Calculated properties

We ran transition-state theory on HSE06-D3(BJ)//r2SCAN+rVV10 with a ωB97M-V cluster correction on the reaction O-Si(OEt)3* + H2O2 → O-Si(OEt)2(OOH)* + EtOH (co-reactant's ligand exchange; following O-H* + Si(OEt)4 → O-Si(OEt)3* + EtOH; the grafted Si is bonded to one O of the surface) on (101) surface of α-cristobalite SiO2 with 4.9 Q³ silanols per nm² (simulation cell of area 1.63 nm²) (remark: r2SCAN+rVV10 missed its lab check on barriers; a lower path may exist; this method's largest rise lies between other states) and found that its log10 of the first-order rate constant in s⁻¹ for barrier crossing from the adsorbed state at 300 °C is 2.0 and its log10 of the first-order rate constant in s⁻¹ for barrier crossing from the adsorbed state at 400 °C is 3.5.